BEEF-vdW gives the (101) surface of Au8Al (space group I4/mmm) (14.4 Å film) a work function of 5.12 eV.
r2SCAN predicts that a (100)-cut slab of Sc$_5$GeS$_5$ (~11 Å thick, indexed on the ordered crystal's axes) has a work function of 3.62 eV.